First-principles data

| compound | space group | theory | remark | E_f [eV atom⁻¹] |
|---|---|---|---|---|
| ScAgTe2 (scandium silver telluride) | P-3m1 | SOGGA | doubtful: it includes the strain energy of another functional's geometry | -0.7 |